splitting of the Hf–N bond of Hf(OH)3-NH2 (a molecular model of the oxidised surface of hafnium nitride) on reaction with HF in water, 3 further explicit waters, etchant at 1 mol/L, a path on which the metal first binds the new group
functional: LC-ωPBE-D3(BJ)/SMD//B3LYP-D4
remark: this method missed its lab check; the change with temperature is unreliable; the metal has fewer neighbors than in many solids, so may react far more easily than its film; the metal may hold too few waters; ωB97M-V's barriers on metals are below measured ones
log₁₀(k_TST/s⁻¹) per bond (80 °C, [etchant] = 1 M): 3.8

benzotriazole adsorbed on TiN(111), with a full layer of O in the places of the next N, coverage 1.08 per nm², intact
functional: rev-vdW-DF2
remark: an idealized termination; a bond of the surface opens
shortest adsorbate–surface N–Ti distance: 2.17 Å

wurtzite Al0.67Sc0.33N carrying Be on the cation sublattice at 4.17% site occupancy and O on the anion sublattice at 4.17% site occupancy, stress-free, one quasi-random Al30Sc16Be2N46O2 cell
functional: DFT (PBEsol)
longitudinal wave velocity along the c axis at constant electric displacement: 8.45 km/s

low-density amorphous structure of InGaZnO4 at 5.24 grams per cubic centimetre, O atom (neighbours Ga at 1.83 Å (which has 4 O), Zn at 2.03 Å (4 O), Zn at 2.03 Å (4 O), Zn at 2.22 Å (3 O); 2.85 Å from the defect) at interstitial H (charge -1; as H on metal; nearest metals Zn at 1.6 Å, Zn at 2.6 Å, Ga at 2.7 Å, Zn at 3.1 Å and In at 3.1 Å)
functional: HSE06 on r2SCAN geometries
remark: such values missed their lab check; a learned potential made the glass; usually not the lowest form at this charge
¹⁷O C_Q: 3.45 MHz
electric field gradient asymmetry parameter: 0.69

polar orthorhombic (Pca21) HfO2 with C on 3.12% of the cation sites, stress-free, one quasi-random Hf31CO64 cell, uniform polarization reversal through the tetragonal structure
functional: DFT (r2SCAN)
remark: not checked against measurements; the tetragonal structure is distorted
ΔE_sw (switching barrier): 104.1 meV per formula unit
end-point energy difference of the switching path (final minus initial) at fixed dopant arrangement: 0.0 meV per formula unit
switched charge density along c divided by two (P_s): 50.1 μC/cm²

an isolated pair of neutral P and Ca atoms, lowest electronic state found, head-on collision, by centre-of-mass energy
functional: scalar-relativistic r2SCAN
remark: not checked against measurements
r_min(E = 1 eV): 1.854 Å
r_min(E = 3 eV): 1.725 Å
r_min(E = 10 eV): 1.487 Å
r_min(E = 30 eV): 1.220 Å
r_min(E = 100 eV): 0.951 Å
r_min(E = 300 eV): 0.685 Å

amorphous 2:2:1 indium-gallium-zinc oxide, 14 non-hydroxyl O atoms (those within 4 Å of the defect) at interstitial H (charge +1; as a hydroxyl; nearest metals Ga at 2.5 Å, Ga at 2.5 Å, In at 2.6 Å, Ga at 2.7 Å and In at 3.1 Å)
functional: DFT (r2SCAN)
remark: not checked against measurements; a learned potential made the glass; without the cell's charged background, about 0.2 eV higher per unit of positive charge
average initial-state O 1s BE shift vs. the same atoms in the defect-free cell: 0.02 eV

CH2CCH adsorbed on the Al/Rh termination of RhAl(110)
functional: RPBE//rev-vdW-DF2
remark: the same calculation in rev-vdW-DF2 missed its lab check
formation energy relative to CH4(g) and H2(g): 4.31 eV

germanium-I, Ti_Ge, in its lowest form at each charge
functional: DD-r2SCAN
V_rel (q = 0): 7.6 Å3
formation energy sensitivity to equibiaxial tensile strain in the (001) plane for the defect with charge 0, ∂E_form/∂ε: -46 meV/%
∂E_form/∂ε for [110] uniaxial loading with free lateral relaxation, tensile strain positive, charge 0: -22 meV/%

amorphous In-Ga mixed oxide with a molar In-to-Ga ratio of 1:5, Ga atom (neighbours O at 1.90, 1.92, 1.93 and 2.06 Å; nearest metal Ga at 2.79 Å; 1.58 Å from the defect) at an O vacancy (charge +1; the missing O was bonded to 1 In and 2 Ga; nearest metals Ga at 1.6 Å, Ga at 1.7 Å, In at 2.6 Å, Ga at 3.3 Å and In at 3.7 Å)
functional: DFT (r2SCAN)
remark: not checked against measurements; a learned potential made the glass; this method's Ga and In couplings were 30 to 70% too small in two measured radicals; the isotropic part lacks core polarization; this form is never the stable one in HSE06
⁶⁹Ga isotropic HFC constant: 735 MHz
smallest-magnitude principal value of the ⁶⁹Ga hyperfine tensor: 708 MHz
intermediate-magnitude principal component of the gallium-69 hyperfine interaction: 709 MHz
⁶⁹Ga hyperfine coupling A_zz (largest-magnitude principal value): 788 MHz

amorphous 1:1:2 indium-gallium-zinc oxide, Zn atom (neighbours O at 1.92, 1.93 and 2.04 Å; H at 1.70 Å; nearest metal Zn at 2.94 Å; 1.7 Å from the defect) at an O vacancy holding two H (charge 0; as two H on metals; the missing O was bonded to 2 In and 2 Zn; nearest metals Zn at 2.1 Å, Zn at 2.2 Å, In at 2.2 Å, In at 2.5 Å and Zn at 3.5 Å)
functional: r2SCAN ΔSCF
remark: not checked against measurements; a learned potential made the glass
E_B(Zn 2p) − ⟨E_B(Zn 2p, defect-free film)⟩: -0.15 eV

dissociative electron ionisation of an isolated RuO2F molecule into RuO2⁺, atomic fluorine and 2 outgoing electrons
functional: B2GP-PLYP-D3(BJ)//ωB97X-D3(BJ)
remark: not checked against measurements
thermochemical onset at 0 K: 14.25 eV

deprotonation of [SnF3(OH)(H2O)2] to [SnF3(OH)2(H2O)]⁻ and H⁺ in aqueous solution
functional: r2SCAN-D4/SMD//B3LYP-D4 with no outer waters and a literature proton hydration energy
remark: the same calculation in ωB97M-V/SMD missed its lab check; the method's mean absolute error on like measurements is 4.0 log units
−log K_a at 25 °C: 0.5

3C-SiC:N (F-43m, [N] = 1.5×10²¹ cm⁻³, 3.12% of C sites), periodic array of neutral dopants, at the undoped r2SCAN lattice, no spin-orbit coupling
functional: TASK on r2SCAN geometries
remark: the same calculation in HSE06 missed its lab check
calculated ΔE_g (undoped host, same electron density, jellium background): -0.045 eV
optical effective mass of the undoped host with the same number of electrons added in a jellium background: 0.346 m₀
bare free-carrier plasmon energy of the impurity-free host with the same number of added electrons in jellium: 2.45 eV

zinc-blende GaAs [F-43m], H on As's site, charge -2, H relaxed off the site, like an interstitial beside a vacancy, no free-carrier scattering, 1e20 defects/cm³
functional: HSE06 (partly with r2SCAN force constants) + T-matrix and Boltzmann transport
remark: the same calculation in r2SCAN missed its lab check on dopants that give free carriers; the defect's scattering is probably a little low; may not be converged in the phonon mesh; from a small supercell, whose images affect the defect strongly; rough, as an atom is too loosely held to be harmonic
κ_L (300 K, defect IFC perturbation only): 9.59 W m⁻¹ K⁻¹

bare Mo(110) slab, pentanenitrile adsorbed, 1.12 nm² cell
functional: transition-state theory on optB88-vdW//r2SCAN+rVV10
remark: not checked against measurements
Arrhenius E_a for molecular desorption at 250 °C: 3.34 eV
log10 of the first-order rate constant for molecular desorption in s⁻¹ at 150 °C: -21.0
log10 of the first-order rate constant for molecular desorption in s⁻¹ at 250 °C: -13.4
log10 of the first-order rate constant for molecular desorption in s⁻¹ at 350 °C: -8.2
log10 of the first-order rate constant for molecular desorption in s⁻¹ at 450 °C: -4.6

initially clean Ru(0001) after adsorption of 11.9 F atoms per nm², 0.76 nm² cell
functional: RPBE//r2SCAN+rVV10
remark: r2SCAN+rVV10 missed its lab check on level shifts
vacuum level relative to the Fermi level: 6.99 eV
Δφ vs. the unmodified surface: 2.19 eV

a-TiO2 with an OH site density of 4.1 sites/nm², reaction MoCl5 → MoCl4* + Cl* at a full inhibitor layer of butanethiol (bound by BuSH + OH* → C4H9S* + H2O; 2.7 per nm²), less one molecule per cell,, 1.46 nm² cell
functional: optB88-vdW//r2SCAN+rVV10
remark: not checked against measurements; one patch of a glass that a learned potential made
final-state energy with products adsorbed, relative to reactants at infinite separation: -1.45 eV

amorphous SiO2 with 4.1 OH per nm², etch step (*O)3Si(OH) + HCOOH(g) → (*O)2Si(OCHO)(OH) + *OH (HCOOH breaking the Si-O back bond), at the Si that starts bonded to O at 1.59, O at 1.62, O at 1.64 and O at 1.65 Å, whose 1.62 Å bond breaks, 1.45 nm² cell
functional: transition-state theory on HSE06-D3(BJ)//r2SCAN+rVV10
remark: r2SCAN+rVV10 missed its lab check on barriers; one patch of a glass that a learned potential made; one site of one small amorphous model; the saddle may be that of another motion; the surface is metastable, as it has a lower form
base-10 logarithm of the reaction rate in s⁻¹ per unoccupied site, starting from the gaseous reactant at 1 Torr and 250 °C: -5.2
base-10 logarithm of the reaction rate in s⁻¹ per unoccupied site, starting from the gaseous reactant at 1 Torr and 600 °C: -2.5
base-10 logarithm of the first-order rate constant in s⁻¹ for reaction of the adsorbed reactant at 25 °C: -12.6
base-10 logarithm of the first-order rate constant in s⁻¹ for reaction of the adsorbed reactant at 250 °C: -1.9
base-10 logarithm of the first-order rate constant in s⁻¹ for reaction of the adsorbed reactant at 600 °C: 3.8

Pd(111) (clean surface), surface Pd atom (bonded to 9 Pd, and to Si of the adsorbate; 0.1 Å above the adsorbate-free surface's top heavy atom) beside the adsorbed product of the step SiMe3(NMe2) → SiMe3* + NMe2*, coverage 0.95 per nm²
functional: RPBE ΔSCF on r2SCAN+rVV10 geometries
remark: its lab check passed, but had no case like this; the product may have lower forms
Pd 3d5/2 binding energy (referenced to the Fermi level, calibrated to one measured line): 335.85 eV
binding energy offset of the palladium 3d5/2 photoemission peak from the substrate's own peak: 0.77 eV

single O-for-Ir substitution 4.4 Å under the mixed Al–Ir termination of IrAl(110), O relaxes off the site
functional: r2SCAN+rVV10 on rescaled rev-vdW-DF2 geometries
remark: the same calculation in rev-vdW-DF2 missed its lab check on pure metals
E_sub (O from H2O(g) − H2(g), Ir to Ir(s)): 2.57 eV

a-HfO2 with an OH site density of 6.7 sites/nm², reaction O-H* + HfCl4 → O-HfCl3* + HCl at a full inhibitor layer of trimethoxy(phenyl)silane (bound by SiPh(OMe)3 + H* → SiC8H11O2* + CH4O; 2.5 per nm²), 1.19 nm² cell
functional: r2SCAN+rVV10
remark: an unconfirmed saddle; one patch of a glass that a learned potential made; other bonds change too
reacting H···Cl separation at the transition state: 1.37 Å
reacting Hf···O separation at the transition state: 1.95 Å
shortest of 3 reacting O–H distances in the TS geometry: 0.98 Å
maximum reacting O-H separation at the transition state among 3: 2.12 Å
reacting Hf···Cl separation at the transition state: 4.38 Å

gaseous Ni(EtCp)F⁺, doublet, cation of: (ethylcyclopentadienyl)fluoronickel
functional: ωB97X-D3(BJ)
ZPVE: 3.879 eV

HZO [Pc, No. 7], Ge_Hf, polar orthorhombic phase, Hf and Zr in alternate (001) planes, charge +1, spin 1/2, about C1 symmetry, nucleus: Zr with 7 O at 2.01 to 2.39 Å, 2.39 Å from the atom with the most spin
functional: r2SCAN on HSE06 geometries
remark: the isotropic part is numerically unsure by about 3 MHz; the isotropic part lacks core polarization; in a test radical the isotropic part was over 25% off the all-electron value
⁹¹Zr Fermi contact term A_iso: 2.77 MHz